Simulation summary

Compound  Space group  System  Functional  Remark  Highest phonon wavenumber at q = 0 (without LO–TO splitting) [cm-1]  experimental value
Sc₆P₄SeS  C2  -  PET-MAD-S 1.6 (machine-learned potential)  without LO-TO splitting  348  -
Cu₂Ba₂AsSbF₂  P4mm  -  PET-MAD-S 1.6 (machine-learned potential)  doubtful: it relaxed to a cell whose proportions differ from the given one's by over 8%; without LO-TO splitting  262  -
MnNi5Zn6  Immm  -  SevenNet-0 (machine-learned potential)  without LO-TO splitting  216  -
LiGeBiSe3  P3m1  -  MACE-MPA-0 (machine-learned potential)  without LO-TO splitting  243  -
Al₄Pt₃Ru  P4/mmm  -  MACE-MPA-0 (machine-learned potential)  without LO-TO splitting  324  -
Lu₄GeAsSe₂  P2/m  -  PET-OMat-S (machine-learned potential)  without LO-TO splitting  208  -
Hg₆MgS₇  R3m  -  PET-OMAD-S (machine-learned potential)  without LO-TO splitting  347  -
Ag7Al  Fm-3m  -  SG4  without LO-TO splitting  203  -
VNb2Mn3  I4/mmm  -  MACE-MPA-0 (machine-learned potential)  without LO-TO splitting  294  -
RbCs₃OCl₂  Immm  -  MACE-MPA-0 (machine-learned potential)  without LO-TO splitting  204  -
Ag₂CoLa₄  C2/m  -  GGA-PBEsol  without LO-TO splitting  138  -
BaLaC  P4/nmm  -  MACE-MPA-0 (machine-learned potential)  without LO-TO splitting  327  -
InAgAuCo  F-43m  -  MACE-MPA-0 (machine-learned potential)  not the ground state; without LO-TO splitting  149  -
AlIn₆As₇  R3m  -  PET-OMAD-S (machine-learned potential)  without LO-TO splitting  346  -
GeSeTe  -  two-dimensional structure, +0.5% biaxial strain in its plane  GGA-PBEsol  without LO-TO splitting  247  -
trigonal Se  -  +4.5% uniaxial strain along [11-20]  r2SCAN+D3(BJ)  without LO-TO splitting  238  unstrained Se (trigonal, P3121): highest zone-centre phonon 237 cm⁻¹ (A1 Raman)
Ga₂ScYN₄  R3m  -  SevenNet-l3i5 (machine-learned potential)  without LO-TO splitting  628  -
AlTaHf  P6₃/mmc  -  PET-OMAD-S (machine-learned potential)  without LO-TO splitting  324  -
CaSrNI  P-3m1  -  PET-OMat-S (machine-learned potential)  without LO-TO splitting  418  -
ordered InP₀.₅As₀.₅  P-4m2  -  GGA-PBEsol  without LO-TO splitting  310  -
Ta₂Sr₃O₃S₄  P6₃  -  SevenNet-0 (machine-learned potential)  without LO-TO splitting  769  -
SrKGeO₃F  P-6m2  -  SevenNet-0 (machine-learned potential)  without LO-TO splitting  786  -
PdIrCa  Imma  -  PET-OMat-S (machine-learned potential)  without LO-TO splitting  240  -
AuAgCs₂Te₂  P-6m2  -  GGA-PBEsol  without LO-TO splitting  145  -